First-principles data

1. orthorhombic K<sub>2</sub>PdAs<sub>2</sub> (Cmcm, no. 63): HSEsol computed direct gap E<sub>g</sub>^dir 1.80 eV, D<sub>calc</sub> 3.81 g/cm^3